Simulation summary

Crystal, Symmetry, Case, Functional, Remark, Result
FeRh2Sn, I4/mmm, "(100) surface, 8.2 Å film", DFT (r2SCAN), -, surface formation energy 1.86 J/m²
Mo4Zr, I4/m, "(1 0 0) surface plane, 10.7 Å thick", DFT (r2SCAN), -, mean NN distance 2.661 Å; vertical distance between the film's topmost and bottommost nuclei 9.370 Å; separation of the closest pair of atoms 2.543 Å
YBa2O3F, P4/nmm, "(1 0 0) surface plane, 4.3 Å thick", hybrid DFT (HSE06), -, E_vac − E_CBM 0.91 eV
AlHf6N, R-3, "(11-20) surface plane, 12.4 Å thick", mBEEF, doubtful: it includes the strain energy of another functional's geometry, surface formation energy 2.02 J/m²
ZnInAsTe, R3m, "Bi substituting for Te, 1 in 7", DFT (r2SCAN), doubtful, total spin magnetic moment of the cell 0.250 Bohr magnetons; highest spin moment of any atom 0.047 Bohr magnetons
Al3RhTi4, P1, -, hybrid DFT (HSE06), -, atomic volume 15.8 Å^3/atom
Co5IrSc6, Cmmm, -, DFT (PBEsol), without LO-TO splitting, highest phonon wavenumber at q = 0 (without LO–TO splitting) 329 cm-1
ordered In0.8Ga0.2As0.2Sb0.8, Imm2, -, hybrid DFT (HSE06), -, calculated minimum direct band gap 0.161 eV
HfTaFe4, F-43m, "Zn substituting for Fe, 1 in 16", MS-B86bl, doubtful, total spin magnetic moment of the cell 23.75 Bohr magnetons
Zn2IrTa, F-43m, "(1 1 0) surface plane, 6.5 Å thick", rVV10, doubtful: it includes the strain energy of another functional's geometry, surface formation energy 1.80 J/m²
ordered CdAl0.25Ga0.75BiTe, R3m, -, DFT (r2SCAN), -, calculated Eg 0.00 eV
Ti5Ta3C4, R3m, "Hf substituting for Ti (site 1 of 3), 1 in 20", DFT (r2SCAN), -, unit-cell edge length a 6.121 Å; lattice parameter c 15.02 Å; average nearest-neighbor distance at the 3-coordinate dopant site 2.258 Å; per-atom volume change ΔV/V0 0.677 %
Cu3Ge (copper germanide), P6_3/mmc, "(0001) surface plane, 12.5 Å thick", HSE12s, -, electronic DOS in a window of about ±0.2 eV centered on the Fermi energy 0.239 states/eV per atom
Ni10ScLa, Pmmm, "neutral V(Ni) center (site 2 of 5), relative to the pure elements, supercell of 24 atoms", DFT (PBEsol), -, energy of formation 1.68 eV
InPd3, Pm-3m, "As(In) center, substituted fraction x = 1/8", MACE-MPA-0 (machine-learned potential), -, energy of substitution 0.69 eV
Nb3TiC2N2, R3m, -, TASK, -, electronic DOS in a window of about ±0.4 eV centered on the Fermi energy 0.289 states/eV per atom
Cu2Li2TeO6, C2/m, "neutral Xe(i) center, relative to the pure elements, supercell of 33 atoms", optPBE-vdW, doubtful: it includes the strain energy of another functional's geometry, energy of formation 6.83 eV
In4AuPd5, P4/mmm, "neutral Pd(Au) center, relative to the pure elements, supercell of 40 atoms", DFT (PBEsol), -, energy of formation 0.00 eV
HfGeSiN4, I2_12_12_1, "neutral V(Ge) center, calculated in a cell of 28 atoms", DFT (r2SCAN), "doubtful: the cell, or its vacuum, may be too small for this result", mean outward NN displacement Δr around the defect 0.418 Å; displacement d_max of the most displaced host atom 1.071 Å
PtIrBaS6, P312, -, DFT (PBEsol), -, atomic volume 24.6 Å^3/atom
ZnBe2Te3, Cc, "Ag(Zn) center, substituted fraction x = 1/6", hybrid DFT (HSE06), doubtful: it includes the strain energy of another functional's geometry, energy of substitution 1.79 eV
InAuCo, P3m1, "(11-20) surface plane, 8.9 Å thick", hybrid DFT (HSE06), -, electronic DOS in a window of about ±0.2 eV centered on the Fermi energy 0.289 states/eV per atom; spin polarization near EF -0.91 %; highest spin moment of any atom 2.010 Bohr magnetons
Zn5MgS3Se3, Cm, "Al(Zn) center (site 4 of 5), substituted fraction x = 1/15", DFT (r2SCAN), doubtful, energy of substitution 1.35 eV
CsCu3O2, P-3m1, "Zn substituting for Cu, 1 in 18", DFT (r2SCAN), -, total spin magnetic moment of the cell 1 Bohr magnetons; highest spin moment of any atom 0.168 Bohr magnetons
HfSHBr, R3m, "freestanding sheet, layer count 2", MS1, -, orientationally averaged effective hole mass (harmonic average) 0.603 m_e
Ti2Al4Mg2SO11, P1, widely separated impurity pair, DFT (PBEsol), -, pair interaction energy E_int (negative values indicate attraction) -0.182 eV
MoTe2 (molybdenum ditelluride), -, freestanding sheet, HSE06+SOC, -, calculated widest band gap in the vicinity of the Fermi level 1.312 eV; calculated energy separation between the highest filled and lowest empty states 1.312 eV
Ni2Ru2Mo, I4mm, -, v2-sregTM, -, electronic DOS in a window of about ±0.2 eV centered on the Fermi energy 1.183 states/eV per atom
Ni2Si, P4/nmm, "(100) surface, 15.3 Å film", DFT (r2SCAN), -, surface formation energy 2.01 J/m²
Zr5Te6, P-3m1, "Cl(Te) center (site 1 of 3), substituted fraction x = 1/18", DFT (PBEsol), -, energy of substitution -0.11 eV
GaS (gallium(II) sulfide), R-3m, "Al(S) center, substituted fraction x = 1/26", PET-OMat-S (machine-learned potential), doubtful: it includes the strain energy of another functional's geometry, energy of substitution 3.84 eV
AgCsBr3, I4/mmm, -, DFT (r2SCAN), -, atomic volume 32.5 Å^3/atom